DFT results

According to r²SCAN+U, tetragonal FeV₂O₄ has a density of 4.85 g/cm³ and an energy above competing phases of -38 meV/atom. As measured, FeV2O4 (spinel, Fd-3m) has a density of 4.89 g/cm³ (X-ray density).
According to r²SCAN+U, MnSO4 (I41/amd) has a density of 3.76 g/cm³ and an energy above competing phases of 45 meV/atom. As measured, MnSO4 (α, Cmcm) has a density of 3.46 g/cm³ (X-ray density, from lattice constants).
According to r2SCAN meta-GGA, hexagonal La₂PdAs₂ (P6₃/mmc, #194) has a density of 6.98 g/cm³, an energy above competing phases of 1 meV/atom, a cohesive energy of 5.11 eV/atom and a states at Fermi level of 0.12 per eV per atom.
According to r²SCAN+U, monoclinic ferric niobate (P2/c, #13) has a density of 5.38 g/cm³ and an energy above competing phases of -19 meV/atom.